Simulation summary

At the BEEF-vdW level, cubic Ti3Ru intermetallic in Fm-3m shows a computed band gap Eg of 0.00 eV.

At the HSE06+D3(BJ) level, triclinic SnSi3As4S4 in P1 shows a computed band gap Eg of 1.60 eV.